Calculated properties

Task: estimate the r2SCAN meta-GGA result for solute W atoms in moly disilicide (MoSi2) (No. 139) (rich limits set by the pure elements or spontaneous vacancies, ignoring other compounds) (remark: this method missed its lab check; may not be converged with the cell's size; this route is in doubt).
Answer: equilibrium activation energy of diffusion by Mo vacancies, from its most stable site (Mo-rich) 10.76 eV and equilibrium activation energy of diffusion by Mo vacancies, from its most stable site (Si-rich) 9.35 eV